Computed values

We ran harmonic transition-state theory on rev-vdW-DF2 on the reaction Ru(CH3CH)* → Ru* + CH3CH* on Ru(0001) (remark: this method missed its lab check on barriers) and found that its base-10 logarithm of the forward reaction rate constant in s⁻¹ at 200 °C is 9.8, its base-10 logarithm of the forward reaction rate constant in s⁻¹ at 300 °C is 10.4, its base-10 logarithm of the forward reaction rate constant in s⁻¹ at 400 °C is 10.8 and its log10 of the backward rate constant in site⁻¹ s⁻¹ at 300 °C and unit coverages is 8.3.
We ran harmonic transition-state theory on rev-vdW-DF2 on the reaction Ta(NH3)Cl4* → TaCl4* + NH3* on N-terminated ε-TaN(10-11) (remark: this method missed its lab check on barriers) and found that its base-10 logarithm of the forward reaction rate constant in s⁻¹ at 200 °C is 2.9, its base-10 logarithm of the forward reaction rate constant in s⁻¹ at 300 °C is 4.7, its base-10 logarithm of the forward reaction rate constant in s⁻¹ at 400 °C is 6.1 and its log10 of the backward rate constant in site⁻¹ s⁻¹ at 300 °C and unit coverages is -3.5.
We ran harmonic transition-state theory on RPBE//rev-vdW-DF2 on the surface reaction HCHO_ads → HCO_ads + H_ads on CoSi2(110), Co/Si termination and found that its base-10 logarithm of the forward reaction rate constant in s⁻¹ at 200 °C is 4.4, its base-10 logarithm of the forward reaction rate constant in s⁻¹ at 300 °C is 6.0, its base-10 logarithm of the forward reaction rate constant in s⁻¹ at 400 °C is 7.0, its log10 of the backward rate constant in site⁻¹ s⁻¹ at 300 °C and unit coverages is 10.9 and its log10 γ at 300 °C, γ = reaction probability per gas-surface collision is -0.5.
When AlH2(Me-amd)* decomposition to AlH2* and Me-amd* over Al/Ir-terminated IrAl(110) (Me-amd: N,N'-dimethylacetamidinate) is calculated with harmonic transition-state theory on RPBE//rev-vdW-DF2 (remark: a bond is so stretched that an adsorbate may be little more than its pieces; the barrier may be far too high, as the path may not begin at the reactant's lowest pose; DFT didn't follow the whole path), the base-10 logarithm of the forward reaction rate constant in s⁻¹ at 200 °C is -15.6, the base-10 logarithm of the forward reaction rate constant in s⁻¹ at 300 °C is -11.2, the base-10 logarithm of the forward reaction rate constant in s⁻¹ at 400 °C is -8.0 and the log10 of the backward rate constant in site⁻¹ s⁻¹ at 300 °C and unit coverages is 4.1.
We ran harmonic transition-state theory on RPBE//rev-vdW-DF2 on the reaction Ir(acac)* + H* → Ir* + Hacac* on Ir(211) (Hacac: acetylacetone (enol), acac: acetylacetonate) (remark: a much lower path may exist; DFT didn't follow the whole path) and found that its common logarithm of the rate constant of the forward reaction in s⁻¹ per site, at 200 °C and unit coverages is -0.7, its common logarithm of the rate constant of the forward reaction in s⁻¹ per site, at 300 °C and unit coverages is 1.8, its common logarithm of the rate constant of the forward reaction in s⁻¹ per site, at 400 °C and unit coverages is 3.5 and its log10 of the backward rate constant in site⁻¹ s⁻¹ at 300 °C and unit coverages is 7.1.
When H atom transfer from adsorbed CH3CH(CH3)NCHC to the Si-terminated NiSi2(111) surface, leaving CH3C(CH3)NCHC* is calculated with harmonic transition-state theory on rev-vdW-DF2 (remark: this method missed its lab check on barriers), the base-10 logarithm of the forward reaction rate constant in s⁻¹ at 200 °C is 0.4, the base-10 logarithm of the forward reaction rate constant in s⁻¹ at 300 °C is 2.5, the base-10 logarithm of the forward reaction rate constant in s⁻¹ at 400 °C is 4.1 and the log10 of the backward rate constant in site⁻¹ s⁻¹ at 300 °C and unit coverages is 8.4.
When the decomposition of surface-bound SiBr3CH3 to surface-bound SiBr3 and CH3 on silicon-terminated TaSi2(10-12) is calculated with harmonic transition-state theory on optB88-vdW//rev-vdW-DF2 (remark: the same calculation in rev-vdW-DF2 missed its lab check on barriers; only an estimate, as no saddle converged; further bonds break past the saddle), the base-10 logarithm of the forward reaction rate constant in s⁻¹ at 200 °C is -2.3, the base-10 logarithm of the forward reaction rate constant in s⁻¹ at 300 °C is 0.5, the base-10 logarithm of the forward reaction rate constant in s⁻¹ at 400 °C is 2.4, the log10 of the backward rate constant in site⁻¹ s⁻¹ at 300 °C and unit coverages is -3.8 and the log10 γ at 300 °C, γ = reaction probability per gas-surface collision is -11.3.
We ran harmonic transition-state theory on r²SCAN+rVV10//rev-vdW-DF2 on the ligand-elimination step MoF* + H* → Mo* + HF* on Mo(321) (remark: the same calculation in rev-vdW-DF2 missed its lab check on barriers) and found that its common logarithm of the rate constant of the forward reaction in s⁻¹ per site, at 200 °C and unit coverages is -11.5, its common logarithm of the rate constant of the forward reaction in s⁻¹ per site, at 300 °C and unit coverages is -7.2, its common logarithm of the rate constant of the forward reaction in s⁻¹ per site, at 400 °C and unit coverages is -4.1 and its log10 of the backward rate constant in site⁻¹ s⁻¹ at 300 °C and unit coverages is 10.9.
When cyclo[CH2CH2CH2CH2CH2CH2CH2CH]* → cyclo[CH2CH2CH2CH2CH2CH2CHCH]* + H* on θ-CuAl2(001) with Al termination is calculated with harmonic transition-state theory on r²SCAN+rVV10//rev-vdW-DF2 (remark: the same calculation in rev-vdW-DF2 missed its lab check on barriers), the base-10 logarithm of the forward reaction rate constant in s⁻¹ at 200 °C is 2.8, the base-10 logarithm of the forward reaction rate constant in s⁻¹ at 300 °C is 4.6, the base-10 logarithm of the forward reaction rate constant in s⁻¹ at 400 °C is 5.9 and the log10 of the backward rate constant in site⁻¹ s⁻¹ at 300 °C and unit coverages is 4.4.
We ran harmonic transition-state theory on optB88-vdW//rev-vdW-DF2 on the surface reaction Al(CH2CHCH2)I2_ads → Al(CH2CHCH2)I_ads + I_ads on NiAl(110), Al/Ni termination (remark: the same calculation in rev-vdW-DF2 missed its lab check on barriers; a bond is so stretched that an adsorbate may be little more than its pieces) and found that its base-10 logarithm of the forward reaction rate constant in s⁻¹ at 200 °C is 10.8, its base-10 logarithm of the forward reaction rate constant in s⁻¹ at 300 °C is 11.0 and its base-10 logarithm of the forward reaction rate constant in s⁻¹ at 400 °C is 11.2.
When splitting of CHCCHCHC* into co-products CCHCHC* and CH* on the (0001) face of cobalt is calculated with harmonic transition-state theory on RPBE//rev-vdW-DF2, the base-10 logarithm of the forward reaction rate constant in s⁻¹ at 200 °C is -0.7, the base-10 logarithm of the forward reaction rate constant in s⁻¹ at 300 °C is 1.7, the base-10 logarithm of the forward reaction rate constant in s⁻¹ at 400 °C is 3.4 and the log10 of the backward rate constant in site⁻¹ s⁻¹ at 300 °C and unit coverages is 6.9.
When the reaction Mo(Cp)* + H* → Mo* + CpH* on Si-terminated Mo3Si(110) is calculated with harmonic transition-state theory on optB88-vdW//rev-vdW-DF2 (remark: the same calculation in rev-vdW-DF2 missed its lab check on barriers; a lower minimum lies just before the saddle; only an estimate, as no saddle converged), the common logarithm of the rate constant of the forward reaction in s⁻¹ per site, at 200 °C and unit coverages is -15.0, the common logarithm of the rate constant of the forward reaction in s⁻¹ per site, at 300 °C and unit coverages is -10.0 and the common logarithm of the rate constant of the forward reaction in s⁻¹ per site, at 400 °C and unit coverages is -6.4.
When the reaction Zn(hfac)* → Zn* + hfac* on Rh(111) (hfac: hexafluoroacetylacetonate) is calculated with harmonic transition-state theory on RPBE//rev-vdW-DF2, the base-10 logarithm of the forward reaction rate constant in s⁻¹ at 200 °C is 10.8, the base-10 logarithm of the forward reaction rate constant in s⁻¹ at 300 °C is 11.2, the base-10 logarithm of the forward reaction rate constant in s⁻¹ at 400 °C is 11.4 and the log10 of the backward rate constant in site⁻¹ s⁻¹ at 300 °C and unit coverages is 11.0.
We ran harmonic transition-state theory on optB88-vdW//rev-vdW-DF2 on the elementary step CH3NHCH* → CH3NHC* + H* on the Si-terminated (011) surface of MnP-type RhSi (axes b < a < c) (remark: the same calculation in rev-vdW-DF2 missed its lab check on barriers) and found that its base-10 logarithm of the forward reaction rate constant in s⁻¹ at 200 °C is -1.3, its base-10 logarithm of the forward reaction rate constant in s⁻¹ at 300 °C is 1.2, its base-10 logarithm of the forward reaction rate constant in s⁻¹ at 400 °C is 3.0 and its log10 of the backward rate constant in site⁻¹ s⁻¹ at 300 °C and unit coverages is 5.2.
We ran harmonic transition-state theory on rev-vdW-DF2 on the reaction CH3CNCH(a) → CH3CNC(a) + H(a) on δ-Ni2Si(100), Ni termination, b < a < c axis convention (remark: this method missed its lab check on barriers) and found that its base-10 logarithm of the forward reaction rate constant in s⁻¹ at 200 °C is 7.8, its base-10 logarithm of the forward reaction rate constant in s⁻¹ at 300 °C is 8.6, its base-10 logarithm of the forward reaction rate constant in s⁻¹ at 400 °C is 9.3 and its log10 of the backward rate constant in site⁻¹ s⁻¹ at 300 °C and unit coverages is 10.0.
We ran harmonic transition-state theory on RPBE//rev-vdW-DF2 on CH3NCH2* → CH2NCH2* + H* on the Mo/N-terminated β-Mo2N(001) surface and found that its base-10 logarithm of the forward reaction rate constant in s⁻¹ at 200 °C is 5.6, its base-10 logarithm of the forward reaction rate constant in s⁻¹ at 300 °C is 6.8, its base-10 logarithm of the forward reaction rate constant in s⁻¹ at 400 °C is 7.7 and its log10 γ at 300 °C, γ = reaction probability per gas-surface collision is -0.4.